DFT results

Pb2MnNSb in P4/mmm, tetragonal, on the lattice of Pb2CaNSb by hybrid DFT (HSE06) -> calculated band gap 0.00 eV
Os2Al3Ga in C2, monoclinic by PET-OMat-S (machine-learned potential) -> cell volume per atom 14.3 A^3/atom
ScCo2Sn in Pm-3m, cubic by DFT (r2SCAN) -> net magnetic moment μ 0.38 μ_B/atom; vs observed: ScCo2Sn (Fm-3m): saturation moment per atom = 0.255 μB (at 4.2 or 5 K)
Al3GaGe4Se4 in R-3m, rhombohedral by rVV10 (remark: doubtful: the gap is so narrow that the bands may be inverted) -> direction-averaged hole mass m_h (harmonic mean) 0.120 m0
2H-SnS2 in P-3m1 by rev-vdW-DF2 -> cell volume per atom 23.0 A^3/atom
NbRuCo4 in F-43m, +1.5% biaxial strain in the (111) plane by DFT-PBEsol -> net magnetic moment μ 0.99 μ_B/atom
cubic double perovskite ScPb2TaO6, at 6 GPa by hybrid DFT (HSE06) -> calculated direct gap E_g,dir 3.664 eV, direction-averaged hole mass m_h (harmonic mean) 0.444 m0
chalcopyrite AgAlSe2 in I-42d, tetragonal, +1% biaxial strain in the (001) plane, other dimensions held by DFT-PBEsol -> strain-induced change in total energy 1.929 meV per atom, avg. in-plane stress (+ = tension) 1.290 GPa